Simulation summary

Compound, Case, Theory, Remark, "E_rem, lowest value among the sites found, any ligands sourced from the surface [eV]"
"initially bare Al(110), after adsorbing 6.7 O per nm²", "removal of one surface atom as Al(g), 0.90 nm² cell", rev-vdW-DF2//r²SCAN+rVV10, "not checked against measurements; a rebuilt layer, which a real surface needn't reach; an upper bound", 4.18
"H adsorbed on clean Cu(111), coverage 18.2 nm⁻²", "removal of one surface atom as CuH(g), 0.66 nm² surface cell", r²SCAN+rVV10, not checked against measurements; an upper bound, 4.54